Simulation summary

According to r²SCAN-L, a hafnium dopant on a platinum site in 1T-PtS₂ (sublattice concentration 1/9) (remark: doubtful: it includes the strain energy of another functional's geometry) has an energy of substitution of -3.49 eV.
According to DFT-HSE06, the (010) surface of GdSi in Pnma (3.8 Å film) (remark: doubtful: the gap is so narrow that the bands may be crossed or inverted) has a calculated band gap of 0.10 eV.
At the BEEF-vdW level, MnCo2Al in Fm-3m shows an average DOS within approximately ±0.4 eV of the Fermi level of 0.782 states/eV per atom, a spin polarization around the Fermi energy of 51.19 % and a largest atomic spin magnetic moment of 2.719 Bohr magnetons.
According to DFT-r2SCAN, a neutral aluminum vacancy defect (site 1 of 2) in ZnAl₂SnO₆ in R3 (40-site supercell) has a calculated largest energy gap near the Fermi level of 2.809 eV and a calculated electronic gap between occupied and empty levels of 0.000 eV.